Simulation summary

Formula  Space group  Case  Method  Remark  Result
Pb<sub>2</sub>HgSn<sub>3</sub>Se<sub>6</sub>  C2/m, #12  -  BLYP  -  hole effective mass m<sub>h</sub>* harmonically averaged over directions 0.383 m0
MgPd<sub>2</sub>Cu  Fm-3m, #225  -  PET-OMat-S (machine-learned potential)  -  bulk modulus B<sub>0</sub> 119 GPa
PdAl<sub>2</sub>  Fm-3m, #225  +2.25% shear deformation between [110] and [001]  PBEsol  -  mean density of states in a window of roughly ±0.2 eV centred on E<sub>F</sub> 0.384 states/eV per atom; ⟨v<sub>F</sub>⟩ 10.52 10⁵ m/s; strain-induced change in total energy 0.687 meV/atom; tangential stress 0.778 GPa
Ba<sub>2</sub>GeO<sub>4</sub>  Ama2, #40  -  r2SCAN+D3(BJ)-ATM  -  computed smallest direct gap 4.330 eV
MgPb4Se2Te3  R3m  -  PBEsol  -  computed smallest direct gap 0.929 eV
ScSeH  P-6m2, #187  -  PBEsol  -  computed smallest direct gap 0.638 eV
Sr<sub>2</sub>Hf<sub>3</sub>O<sub>8</sub>  C2/m, #12  at 4.5 GPa  r2SCAN  -  a-axis length 11.64 Å; b lattice parameter 6.458 Å; c 5.407 Å; ρ<sub>calc</sub> 7.330 g/cc; mean NN distance 2.110 Å; minimum first-shell coordination distance d<sub>min</sub> of Hf 2.027 Å
In3Al2NAs4  Imm2  -  SevenNet-l3i5 (machine-learned potential)  -  G<sub>Hill</sub> 25.94 GPa; E<sub>Hill</sub> 67.63 GPa; Poisson's ratio (Hill) 0.304; v<sub>L</sub> (polycrystal) 4.309 km s⁻¹; speed of sound (shear waves, polycrystal) 2.288 km s⁻¹; Debye temperature Θ<sub>D</sub> from the average sound velocity 264.4 K
Zr<sub>3</sub>Sn  P6<sub>3</sub>/mmc, #194  -  r2SCAN  -  ρ<sub>calc</sub> 7.297 g/cc; mean NN distance 3.136 Å; a-axis length 6.312 Å; c 5.176 Å; mean Zr-site bond distance (CN = 12) 3.162 Å
B2 PdAl  -  (001)-plane biaxial strain: -1.2%  HISS  doubtful: the k-mesh, or the interpolation on it, may be too coarse  lowest zone-centre optic mode frequency (negative when imaginary) 234.8 cm-1
Y<sub>2</sub>Pt<sub>2</sub>Zn  Immm, #71  -  HSE06  -  computed E<sub>gap</sub> 0.0 eV
ZrRuSe  F-43m, #216  -  WC  -  mean density of states in a window of roughly ±0.2 eV centred on E<sub>F</sub> 0.153 states/eV per atom; ⟨v<sub>F</sub>⟩ 2.519 10⁵ m/s
W<sub>4</sub>Mo  P-1, #2  -  BEEF-vdW  -  mean density of states in a window of roughly ±0.4 eV centred on E<sub>F</sub> 0.520 states/eV per atom
SrMgS4  I222  -  PBEsol  -  electron effective mass m* 0.46 m0
α-TiPd  -  (100) biaxial strain, ε<sub>∥</sub> = +2.4%, ε<sub>⊥</sub> = 0  PET-MAD-S 1.6 (machine-learned potential)  without LO-TO splitting  top zone-centre optical mode 226 cm-1
K2MgZnAu2Se4  C222  -  r2SCAN  -  ⟨ε<sub>∞</sub>⟩ 5.111; directionally averaged long-wavelength refractive index 2.261
Rb<sub>2</sub>Al<sub>2</sub>SiGe  Amm2, #38  -  r2SCAN  -  computed E<sub>gap</sub> 0.4 eV
RhPtGe  F-43m, #216  -  LDA  -  lowest zone-centre optic mode frequency (negative when imaginary) 188.1 cm-1
Zn6SeTe5  P3m1  -  PBEsol  doubtful  ⟨ε<sub>∞</sub>⟩ 8.672; directionally averaged lattice thermal conductivity κ<sub>L</sub> at room temperature 9.428 W m-1 K-1; phonon thermal conductivity perpendicular to the c-axis at room temperature 10.09 W m-1 K-1; lattice thermal conductivity κ<sub>L</sub> along c at room temperature 8.109 W m-1 K-1; direction-averaged lattice contribution to the thermal conductivity at room temperature with every element isotopically pure 9.742 W m-1 K-1; directionally averaged long-wavelength refractive index 2.945
Ga<sub>2</sub>Al<sub>3</sub>P<sub>2</sub>Bi<sub>3</sub>  R3m, #160  -  PBEsol0  -  computed smallest direct gap 0.623 eV
ScZr<sub>2</sub>Mg  I-4m2, #119  -  r2SCAN  -  ρ<sub>calc</sub> 4.586 g/cc; mean NN distance 3.173 Å; a-axis length 4.487 Å; c 9.054 Å; mean Mg-site bond distance (CN = 12) 3.182 Å
HfTa<sub>2</sub>Nb<sub>3</sub>C<sub>6</sub>  P4/mmm, #123  -  HISS  -  computed E<sub>gap</sub> 0.0 eV
AlB<sub>3</sub>N<sub>4</sub>  P-43m, #215  +3% axial strain in the [111] direction  CAM-B3LYP  -  computed E<sub>gap</sub> 8.3 eV
Mo2Co3Cu  R-3m  -  r2SCAN  -  near-E<sub>F</sub> spin polarization -37.06 %; highest spin magnetic moment among all atomic sites 1.984 Bohr magnetons
TiV<sub>2</sub>Au  F-43m, #216  at the lattice parameters of TiV<sub>2</sub>Ir  WC  -  mean density of states in a window of roughly ±0.2 eV centred on E<sub>F</sub> 1.199 states/eV per atom; ⟨v<sub>F</sub>⟩ 2.308 10⁵ m/s
Zr3MoRu2  P4/mmm  -  r2SCAN  -  ΔE<sub>f</sub> -0.5 eV atom⁻¹
PdCd  P4/mmm  -  PBEsol  -  electrical resistivity at 300 K 3 micro-ohm cm
RbHS  P2<sub>1</sub>/m, #11  at the lattice parameters of CsHS  r2SCAN  without LO-TO splitting  top zone-centre optical mode 2654 cm-1
Mg2HfZr7Zn2  I4mm  -  PET-OMat-S (machine-learned potential)  -  ΔE<sub>f</sub> -0.1 eV atom⁻¹
Mo<sub>2</sub>ReSSe<sub>5</sub>  Cm, #8  (001)-plane biaxial strain: -2.4%  r2SCAN+rVV10  -  average volume per atom 19 A^3/atom
Pb<sub>2</sub>Zn<sub>2</sub>Se<sub>3</sub>Te  C2, #5  -  PBEsol  doubtful  hole effective mass m<sub>h</sub>* harmonically averaged over directions 0.577 m0
B<sub>5</sub>N<sub>4</sub>P  I-4, #82  +1.6% axial strain in the [001] direction  r2SCAN  -  average transverse strain -0.284 %